DFT results

1. Co$_{2}$HfGa (P4/mmm, #123): WC (remark: doubtful: it includes the strain energy of another functional's geometry) energy of mixing from CoGa and CoHf in the Pm-3m structure -66.02 meV/atom